First-principles data

Compound, Space group, Case, Functional, Remark, Result
anatase-phase TiO2 with 4 Sc substituted for Ti and 2 O atoms removed in a cell of 8 formula units, -, "space group C2/m, lowest-energy configuration sampled, fully relaxed at zero pressure, a ≤ b in the parent anatase frame, single domain, strain held fixed, 0 K", r2SCAN+rVV10 with PBEsol's Born charges and ε∞, this method missed its lab check; the anatase cell is partly reconstructed, isotropic average of the static dielectric tensor 15.5; static dielectric constant ε0 in the a direction 13.1; static permittivity εb 16.0; static dielectric tensor component εcc 17.3
bare W(110), -, "tricarbonyl(cycloheptatriene)molybdenum adsorbed on a full inhibitor layer of trimethoxy(propyl)silane (bound by Si(nPr)(OMe)3 → SiC5H13O2* + CH2O* + ½ H2; 2.0 per nm²), less one molecule per cell,, 1.48 nm² cell", transition-state theory on r2SCAN+rVV10, not checked against measurements; the adsorbed molecule has taken so much charge that it has all but reacted; the reference layer relaxed to a lower form; with estimated vibrations, activation energy for molecular desorption from the Arrhenius equation at 250 °C 5.88 eV; log10(ν_des / s⁻¹) for desorption of the intact molecule at 250 °C 21.6; log10 of the rate constant for non-dissociative desorption in s⁻¹ at 150 °C -48.4; log10 of the rate constant for non-dissociative desorption in s⁻¹ at 250 °C -35.0; log10 of the rate constant for non-dissociative desorption in s⁻¹ at 350 °C -25.9
diamond cubic Si, Fd-3m, "Nb on Si's site, net spin 0 μB at charge +1 and 1 μB at charge 0", r2SCAN meta-GGA, "one vibration describes it poorly; such barriers missed their lab check, and real ones can be far lower", "classical barrier to hole trapping by the defect in charge state 0, from configuration-coordinate curves 0.18 eV; Marcus hole-capture barrier, q = 0 0.01 eV"
elemental ruthenium (Ru), "P63/mmc, #194", "2D triangular Ru_15 cluster adsorbed on the (0001) facet, unreconstructed, monolayer-high, unfaulted stacking, 6×6 supercell, B-type step edges (triangular microfacets)", GGA-PBEsol, -, workfunction 4.61 eV
L21 YAg2In, -, DFT-r2SCAN optimised crystal structure, LAK, -, "specific Sharvin conductance, (001) plane 0.402 ×10¹⁵ S/m²; specific Sharvin conductance, (110) plane 0.406 ×10¹⁵ S/m²; specific Sharvin conductance, (111) plane 0.433 ×10¹⁵ S/m²"
clean Cu(111) vs. amorphous TiO2 with 4.1 OH/nm², -, "initial uptake of HfCl4 after the inhibitor trimethoxy(propyl)silane (100 Pa; a full layer wherever it stays), at 10 Pa precursor", transition-state theory on optB88-vdW//r2SCAN+rVV10 (no better than guessing on published processes), "r2SCAN+rVV10 missed its lab check on sticking probabilities; first steps on ideal surfaces, not a film's selectivity; one patch of a glass that a learned potential made; the limits are for a further step that takes 1 s or no time; this approach missed its lab check on selectivity; uptake on TiO2 is rough", "lower bound on log10 of the ratio of uptake rates, Cu(111) to TiO2, at 150 °C -8.0; lower bound on log10 of the ratio of uptake rates, Cu(111) to TiO2, at 250 °C -9.0; lower bound on log10 of the ratio of uptake rates, Cu(111) to TiO2, at 350 °C -9.4; upper limit of log10 of the uptake rate on Cu(111) over that on TiO2 at 150 °C 0.1; upper limit of log10 of the uptake rate on Cu(111) over that on TiO2 at 250 °C 0.6; upper limit of log10 of the uptake rate on Cu(111) over that on TiO2 at 350 °C 1.2"
one Bi atom on free-standing pristine monolayer 1H-MoTe2, -, -, r2SCAN+rVV10, this method missed its lab check, E_sheet + E_free atom − E_sheet+atom at the most stable site 0.37 eV; saddle-point energy for permeation relative to the free atom 1.86 eV; lowest-energy-site energy with respect to bulk bismuth 2.17 eV; energy change on moving one Bi atom from the bulk to the transition state for crossing the sheet 4.41 eV
"Si/C co-substituted wurtzite Al0.75Sc0.25N (4.17% of cation sites Si, 4.17% of anion sites C)", -, "fully relaxed, single Al34Sc12Si2C2N46 SQS", GGA-PBEsol, not checked against measurements, lattice constant a 3.228 Å; lattice constant c 4.979 Å
the aqueous cleavage of the Si-N bond of Si(OH)3-NHSi(CH3)3 (a cluster model of SiCN) by H3PO4, -, "3 further explicit waters, etchant at 1 mol/L, associative path", r2SCAN-D4/SMD//B3LYP-D4, this method missed its lab check, "Gibbs free energy of association of the separated reactants into the reactant complex at 25 °C -5.0 kJ/mol; Gibbs free energy of the first transition state (Si-O bond formation) relative to the separated reactants at 25 °C 7.6 kJ/mol; G_rel of the intermediate (adduct, 25 °C, separated reactants as reference) -7.2 kJ/mol; ΔG(separated reactants → TS2) for Si–N bond cleavage with transfer of hydrogen at 25 °C 9.9 kJ/mol; relative free energy of the product complex (PC) at 25 °C, with the sum of the isolated reactants set to zero -73.7 kJ/mol"
gaseous Ga(NHMe)3, -, -, PBE0-D3(BJ), -, Ga-L bond length (L bound through N) 1.810 Å; partial charge on the central Ga from IAO population analysis 1.00 e; Q_Bader of the central Ga 1.68 e
WCl5···CH3OH precursor complex on the gas-phase protolysis pathway to W(CH3O)Cl4 + HCl, -, multiplicity: doublet, PBE0-D3(BJ)//ωB97X-D3(BJ), not checked against measurements; strong spin-orbit coupling is left out, relative enthalpy ΔH at 298 K (isolated reactants taken as zero) -76.9 kJ/mol
gallium monoarsenide (GaAs), -, "As-on-Ga antisite defect (AsGa), charge state 0", r2SCAN meta-GGA, such values missed their lab check; one k-point can split like atoms by about 0.3 eV, "As 3d EB(defective) − EB(pristine) in the initial-state picture for an atom 0.0 Å from the defect centre 0.89 eV; average initial-state As 3d core-level shift (CLS, binding-energy scale) from pristine bulk for 3 atoms in the shell 2.6 Å from the defect center, lower in value of the shell's 2 environments 0.05 eV; initial-state As 3d core-level binding energy shift relative to the pristine crystal for an atom 2.6 Å from the defect center (higher value of 2 inequivalent site types at that distance) 0.21 eV"